DFT results

[ωB97M-V/SMD//B3LYP-D4] reaction SiF₃-OSiH₃ + CH3COOH (aq, Si-O cleavage, SiO₂ cluster model), associative pathway, 3 additional explicit waters, etchant concentration 1 mol/L (remark: this method missed its lab check): ΔG of the reactant complex vs. separated reactants (25 °C) = 23.2 kJ/mol, ΔG of TS1 for Si-O bond formation at 25 °C with respect to the separate reactants = 36.5 kJ/mol, relative Gibbs energy of intermediate 1 (adduct, 25 °C, separated reactants = 0) = 15.7 kJ/mol, Gibbs free energy change ΔG on going from the separated reactants to the second TS (Si–O bond formation) at 25 °C = 27.9 kJ/mol, ΔG(IM2) relative to isolated reactants (adduct, T = 25 °C) = 11.9 kJ/mol, TS3 Gibbs energy vs. free reactants (2 H transfers, 25 °C) = 35.8 kJ/mol
[ωB97M-V/C-PCM//B3LYP-D4] aqueous cleavage of the Si-O bond of Si(OSiH3)2(O⁻)-OSiH3 (a cluster model of SiO2 in an alkali) by HF2⁻, associative pathway, 3 additional explicit waters, etchant concentration 1 mol/L (remark: this method missed its lab check; continuum solvation is poor at so high a charge): ΔG of the reactant complex vs. separated reactants (25 °C) = -1.2 kJ/mol, ΔG of TS1 for Si-F bond formation at 25 °C with respect to the separate reactants = 9.8 kJ/mol, Gibbs free energy of the intermediate (adduct) relative to the separated reactants at 25 °C = -12.8 kJ/mol, ΔG(isolated reactants → transition state 2) for cleavage of the Si–O bond at 25 °C = 37.3 kJ/mol, Gibbs energy ΔG of the post-reactive complex relative to the reactants at infinite separation (25 °C) = 5.9 kJ/mol
[PBE0-D3(BJ)/SMD//B3LYP-D4] oxidation of the Si–H bond in the SiGe cluster model Si(GeH₃)₃–H by H₂SO₅ in aqueous solution, 3 more explicit waters, c(etchant) = 1 mol/L, etchant preassembled, oxidation in one step (remark: this method missed its lab check): ΔG of the reactant complex vs. separated reactants (25 °C) = 29.8 kJ/mol, ΔG‡ vs separated reactants (Si–O and H–O formation, Si–H and O–O cleavage, transfer of 2 H, 25 °C) = 103.2 kJ/mol, Gibbs energy ΔG of the post-reactive complex relative to the reactants at infinite separation (25 °C) = -395.3 kJ/mol
[LC-ωPBE-D3(BJ)/SMD//B3LYP-D4] OH⁻ attack on the Si-C bond of SiF₃-CH=CH₂ in water, a cluster model of pristine or plasma-treated low-k dielectric, associative pathway, 3 additional explicit waters, etchant concentration 1 mol/L (remark: this method missed its lab check): ΔG of the reactant complex vs. separated reactants (25 °C) = 35.5 kJ/mol, relative Gibbs energy of intermediate 1 (adduct, 25 °C, separated reactants = 0) = -57.4 kJ/mol, Gibbs free energy change ΔG on going from the separated reactants to the second TS (Si–O bond formation) at 25 °C = -14.1 kJ/mol, ΔG(IM2) relative to isolated reactants (adduct, T = 25 °C) = -15.5 kJ/mol, G_rel(TS3) referenced to separated reactants, Si-C bond cleavage plus H transfer, 25 °C = 72.6 kJ/mol, Gibbs energy ΔG of the post-reactive complex relative to the reactants at infinite separation (25 °C) = -149.0 kJ/mol
[ωB97M-V/SMD//B3LYP-D4] Si–N bond-breaking reaction between HF₂⁻ and a cluster mimicking silicon nitride (SiF₃-N(SiH₃)₂) under aqueous conditions, associative pathway, 2 additional explicit waters, etchant concentration 1 mol/L (remark: this method missed its lab check): ΔG of the reactant complex vs. separated reactants (25 °C) = 19.0 kJ/mol, Gibbs energy of activation for TS1 measured from the separated reactants (Si-F formation and H transfer, 25 °C) = 20.5 kJ/mol, relative Gibbs energy of intermediate 1 (adduct, 25 °C, separated reactants = 0) = -23.5 kJ/mol, ΔG(TS2, Si–F formation + H transfer) vs. separated reactants at 25 °C = 0.6 kJ/mol, ΔG(IM2) relative to isolated reactants (adduct, T = 25 °C) = -3.4 kJ/mol, TS3 Gibbs energy vs. free reactants (2 H transfers, 25 °C) = 13.8 kJ/mol
[ωB97M-V/C-PCM//B3LYP-D4] the aqueous cleavage of the Sc-N bond of Sc(OH)2(H2O)-NHSc(OH)2(H2O) (a cluster model of ScN) by H3PO4, 3 further explicit waters, etchant at 1 mol/L, a path on which the metal first binds the new group (remark: this method missed its lab check; includes the metal's uptake of water; the metal may hold too few waters; forms with a further bridge, which can be much lower, were left out): ΔG of the reactant complex vs. separated reactants (25 °C) = -120.9 kJ/mol, ΔG of TS1 for Sc-O bond formation at 25 °C with respect to the separate reactants = -120.2 kJ/mol, Gibbs energy with respect to the infinitely separated reactants of the intermediate with the bond intact and a new group other than water coordinated to the metal at 25 °C = -170.5 kJ/mol, free energy of the second transition state (Sc–N bond breaking and hydrogen transfer) with respect to the isolated reactants at 25 °C = -105.4 kJ/mol
[r²SCAN-D4/SMD//B3LYP-D4] aqueous reaction Si(OH)₃-NH₂ + F⁻ (Si–N cleavage, SiN_x cluster model), associative pathway, 6 additional explicit waters, etchant concentration 1 mol/L (remark: this method missed its lab check): ΔG of the reactant complex vs. separated reactants (25 °C) = -0.4 kJ/mol, ΔG of TS1 for Si-F bond formation at 25 °C with respect to the separate reactants = 28.2 kJ/mol, Gibbs free energy of the intermediate (adduct) relative to the separated reactants at 25 °C = -5.4 kJ/mol, ΔG(isolated reactants → transition state 2) for cleavage of the Si–N bond at 25 °C = -2.4 kJ/mol, Gibbs energy ΔG of the post-reactive complex relative to the reactants at infinite separation (25 °C) = -42.7 kJ/mol
[PBE0-D3(BJ)/SMD//B3LYP-D4] the aqueous cleavage of the Ge-O bond of Ge(OH)3-OSiH3 (a cluster model of SiGe's oxide) by F⁻, 4 further explicit waters, etchant at 1 mol/L, associative path (remark: this method missed its lab check): ΔG of the reactant complex vs. separated reactants (25 °C) = 2.0 kJ/mol, ΔG of TS1 for Ge-F bond formation at 25 °C with respect to the separate reactants = 24.4 kJ/mol, Gibbs free energy of the intermediate (adduct) relative to the separated reactants at 25 °C = 2.3 kJ/mol, ΔG(isolated reactants → transition state 2) for cleavage of the Ge–O bond at 25 °C = 51.9 kJ/mol, Gibbs energy ΔG of the post-reactive complex relative to the reactants at infinite separation (25 °C) = 11.3 kJ/mol